First-principles data

trigonal Cr₂WRh₉ [P3̄m1]; DFT (PBEsol); ΔE_f -0.16 eV atom⁻¹
cubic LuZrRu₂ [Fm3̄m]; DFT-LDA; atomic volume 16.7 Å³/atom
monoclinic CaAg₂P [Cm]; DFT (r2SCAN); lowest ω_opt(Γ) (< 0 if imaginary) 48.38 cm-1
tetragonal Ti₃NiRh₂ [P4/mmm]; PET-OMat-S (machine-learned potential) (remark: without LO-TO splitting); top zone-centre optical mode 258 cm-1
tetragonal AgHg₂AlS₄ [I4̄2m]; DFT (r2SCAN) (remark: doubtful: two programs disagree under PBEsol); m_h* (harmonic average over directions) 1.119 m_e
Hf2TiS6 [P-3m1], -1% biaxial strain in the (0001) plane; r2SCAN+D3(BJ); E_strain 2.415 meV atom⁻¹; average in-plane stress (tensile positive) -1.849 GPa
orthorhombic YScPt₄Zn₆ [Immm]; HSEsol; atomic volume 16.3 Å³/atom
trigonal Cd₅Cu [P3̄m1]; PET-MAD-S 1.6 (machine-learned potential) (remark: without LO-TO splitting); top zone-centre optical mode 183 cm-1
orthorhombic KNa₂P [Pmmn]; DFT (PBEsol); θ_D from the mean sound velocity 271.5 K
triclinic selenium monosulfide [P1], -1.5% isotropic strain within the (010) plane; HSE06+D3 (remark: without LO-TO splitting); top zone-centre optical mode 483 cm-1
Ta3Nb3As3Sb2P [C2]; DFT (r2SCAN); unit-cell edge length a 4.993 Å; lattice constant b 11.88 Å; unit-cell parameter c 7.854 Å; crystallographic density D_x 9.905 g/cm^3; mean NN distance 2.612 Å; angle β between the conventional lattice vectors a and c 108.2 degrees
Cd4ZnS5 [I-4m2]; CAM-B3LYP; calculated direct band gap 4.823 eV
In2AlGaS2Se2 [Pm]; r2SCAN+D3(BJ); atomic volume 25.5 Å³/atom
cubic Ba₃MgGe₂ [Pn3̄m]; DFT (PBEsol); atomic volume 37.2 Å³/atom
hexagonal W₂Ru₃Ir₃ [P6̄m2]; MS2; calculated bandgap 0.00 eV
rhombohedral Ba₃Y₄O₉ [R3̄]; DFT (PBEsol) (remark: without LO-TO splitting); top zone-centre optical mode 677 cm-1
SrCdH2O2F2 [Pm]; SevenNet-0 (machine-learned potential); arithmetic mean of the Voigt and Reuss shear moduli 20.32 GPa; isotropic Young's modulus in the Voigt–Reuss–Hill (VRH) scheme 54.73 GPa; polycrystalline Poisson's ratio ν (Hill average) 0.346; longitudinal wave velocity of the polycrystalline aggregate 4.545 km/s; speed of sound (shear waves, polycrystal) 2.204 km/s; θ_D from the mean sound velocity 309.7 K
BeCd3S4 [P-43m], +1% biaxial strain in the (001) plane; BLYP+D3(BJ); lowest ω_opt(Γ) (< 0 if imaginary) 51.51 cm-1; one-third of the trace of the high-frequency dielectric tensor 5.987; directionally averaged long-wavelength refractive index 2.447; linear birefringence (e-ray index minus o-ray index) -0.018
cubic Pb₂AlTaO₆ [Fm3̄m], pressure: 6 GPa; SevenNet-0 (machine-learned potential) (remark: without LO-TO splitting); top zone-centre optical mode 855 cm-1
monoclinic La₃Y₂LuSe₃S₃ [Cm]; hybrid DFT (HSE06); calculated bandgap 0.00 eV
trigonal MgCd₃Te₄ [P3m1], uniaxial [11̄00] strain of -1%; hybrid DFT (HSE06); calculated direct band gap 1.802 eV; E_strain 0.430 meV atom⁻¹; uniaxial stress σ (positive in tension) -0.389 GPa
rhombohedral Ba₂BN₂I [R3̄m]; DFT (PBEsol); average electron effective mass 0.37 m_e
rhombohedral Ga₂Al₃P₂Sb₃ [R3m]; mTASK; average electron effective mass 0.30 m_e
tetragonal BeMgSn₂P₄ [I4̄2m]; rVV10; average electron effective mass 0.15 m_e